With DFT-PBEsol, we obtain for MgMnSe2 (P-4m2) (at 6 GPa) a net moment of 1.2 μB per atom.

Calculations on MnRu5Si4 (P4/mmm) with DFT (LDA) (remark: not the ground state) yield a net moment of 0.3 μB per atom.